NpAl4(100) surface (Imma, no. 74), 6.6 Å thin film by PET-OMat-S (machine-learned potential) (remark: not the ground state) => γ_surf 1.12 J m⁻²
La5NS4(010) surface (R-3m, no. 166), 7.9 Å thin film by SevenNet-0 (machine-learned potential) => γ_surf 0.76 J m⁻²